Simulation summary

At the r2SCAN+rVV10 level, a Bi_Zr center in ordered Zr0.5Ti0.5Te2 [P2/m] (1-in-4 replacement) shows a substitution energy of 3.08 eV.

At the MS-B86bl level, a Hf_V center (next to 3 Ge and 7 Si) in ordered VMoGe1.5Si2.5 [Amm2] (1-in-6 replacement) shows a mean density of states in a window of roughly ±0.4 eV centred on E_F of 0.334 states/eV per atom.

According to LDA+U, a neutral O_i center in Cr2Tl2BaO8 [R-3m] (supercell size: 26 atoms) has a total magnetic moment per cell of 2 Bohr magnetons and a maximum local spin moment of 1.370 Bohr magnetons.

At the MACE-MPA-0 (machine-learned potential) level, Si substituting for Ga in Sc2Cu3Ga [R-3m] (1 in 4) shows a substitution energy of -0.39 eV.

At the r2SCAN+D4+SOC level, the (110) surface of Mg4Ag5Bi [P4/mmm] (4.8 Å film) (remark: doubtful: it includes the strain energy of another functional's geometry) shows a surface energy γ of 0.78 J/m².

According to r2SCAN, a neutral V_Se center (site 1 of 2) in yttrium(III) selenide [C2/m] (Y-rich environment, 30 atoms per supercell) has a defect formation energy of 0.94 eV.

According to vdW-DF-C09, the NiCu2AsS4(100) surface [I-42m] (5.2 Å slab) has a mean density of states in a window of roughly ±0.2 eV centred on E_F of 0.351 states/eV per atom.

At the r2SCAN+rVV10 level, the CuHf3(110) surface [P4/mmm] (6.6 Å slab) shows a mean density of states in a window of roughly ±0.2 eV centred on E_F of 1.335 states/eV per atom.

At the LDA level, a sheet of ZrPtSe2Te2 [Cm] (1 layer) (remark: doubtful) shows a VBM depth below vacuum of 5.12 eV.

At the r2SCAN level, the CuLaCaTe3(010) surface [P21/m] (8.6 Å slab) shows a VBM depth below vacuum of 4.73 eV.

According to LDA, a neutral V_N center (next to 6 Ta) in Nb2Ta3C2N3 [P3m1] (40-atom simulation cell, with respect to the elemental phases) (remark: doubtful: it includes the strain energy of another functional's geometry) has a defect formation energy of 4.76 eV.

According to r2SCAN, Y2Ti2Ga2B [C2/m] has a ρ_calc of 5.012 g cm⁻³, a nearest-neighbor distance averaged over all atoms of 2.407 angstrom, a unit cell dimension a of 12.00 angstrom, a lattice parameter b of 3.858 angstrom, a unit-cell parameter c of 7.522 angstrom and a lattice parameter β (conventional cell) of 126.3 °.

At the HSEsol level, a neutral Cu_Ni center (6-fold site) in Ni2Co3CuS8 [R3m] (supercell size: 28 atoms) shows a mean density of states in a window of roughly ±0.4 eV centred on E_F of 0.321 states/eV per atom.

According to r2SCAN+rVV10, the Na2FrSbS4(100) surface [I-42m] (7.3 Å slab) has a VBM depth below vacuum of 6.14 eV.

According to HSEsol, the CuNi(100) surface [Pnma] (10.5 Å slab) has a calculated energy band gap of 0.00 eV.

At the r2SCAN level, a neutral V_Te center (site 2 of 4) in Mo3TiTe8 [Cm] (supercell size: 24 atoms) shows a mean density of states in a window of roughly ±0.4 eV centred on E_F of 0.512 states/eV per atom.